## hydroxylated α-cristobalite SiO2(101) (single silanols, 4.9 OH/nm²), band of the O-H stretch of weakly hydrogen-bonded OH bonded to Si (the lower in wavenumber of 2 such; 2 modes per cell) at the reacting site before the step O-H* + SiMe2(NMe2)2 → O-SiMe2(NMe2)* + HNMe2, simulation cell of 1.6 nm²
rev-vdW-DF2 results
remark: such values missed their lab check in r2SCAN+rVV10
harmonic wavenumber (intensity-weighted mean): 3539 cm-1

## hydroxylated h-La2O3(0001) slab carrying 10.0 OH groups per nm², band of the Hf-O stretch of OH bonded to Hf and two La (mixed with the skeletal bend at La bonded to eight O; one mode per cell) at the reacting site before the step O-HfCl3* + H2O → O-HfCl2(OH)* + HCl (earlier: HfCl4 binds at O-H and loses Cl as HCl), simulation cell of 1.2 nm²
rev-vdW-DF2 results
remark: such values missed their lab check in r2SCAN+rVV10; one of several forms of this termination
harmonic wavenumber: 459 cm-1

## CuAu-I ordered In0.5Ga0.5As, defect pair of an As vacancy and H at an interstitial site, In and Ga in alternate (001) planes (the real alloy is mostly random), charge +2, C2v symmetry, local vibrational mode: the highest of 3, an asymmetric In-H-In stretch
DFT-r2SCAN results
remark: the structure may be metastable in r2SCAN; rough, as the stretch pulls hard on its neighbours
harmonic wavenumber: 947 cm-1
harmonic wavenumber (64-site cell, one k-point): 936 cm-1
harmonic wavenumber (D in place of the defect's H): 671 cm-1

## 2H-tungsten diselenide, defect pair of Re substituting for W and H at an interstitial site, 2H polytype, at the measured lattice, charge +1, C2v symmetry, local vibrational mode: the 2nd highest of 3
DFT-PBEsol results
harmonic wavenumber (72-site cell, one k-point): 1001 cm-1

## 4H-silicon carbide, defect pair of As substituting for Si and N at an interstitial site, 4H polytype, charge 0, C1 symmetry, local vibrational mode: the highest of 2, an asymmetric C-N-Si stretch
RPBE at r2SCAN's lattice results
harmonic wavenumber: 1291 cm-1

## wurtzite gallium nitride (space group P6_3mc), defect pair of B substituting for Ga and Fe substituting for Ga, charge 0, C1 symmetry, local vibrational mode: the 3rd highest of 7
HSE06 at r2SCAN's lattice results
remark: may lie within the host's longitudinal optical band
harmonic wavenumber: 768 cm-1

## amorphous InGaZnO4 surface model (OH coverage = 6.9 nm⁻²), band of the bend of OH bonded to Ga and In (one mode per cell) at the reacting site before the step O-H* + ZnEt2 → O-ZnEt* + C2H6, simulation cell of 1.2 nm²
r2SCAN+rVV10 results
remark: such values missed their lab check in r2SCAN+rVV10; one small patch, and a learned potential made the glass
harmonic wavenumber: 818 cm-1
harmonic wavenumber with D in place of H: 646 cm-1

## bare Ge(100), with buckled dimers (p(2×2)), gain peak (mostly the antisymmetric C-H stretch of CH3 bonded to N; the lower in wavenumber of 2 such) in the infrared difference spectrum (after less before, reacting groups only, field normal to the surface, 20 cm-1 line width) of the step Hf(NMe2)4 → Hf(NMe2)3* + NMe2*, 1.3 nm² cell
r2SCAN+rVV10 results
remark: the product may have lower forms
harmonic wavenumber: 3030 cm-1